Simulation summary

Q: What does BEEF-vdW give for Sc2Y3SiTe5 in No. 12 (remark: doubtful: it includes the strain energy of another functional's geometry)?
A: The energy of mixing from Sc5SiTe5 and Y5SiTe5 in the C2/m structure is 10.84 meV/atom.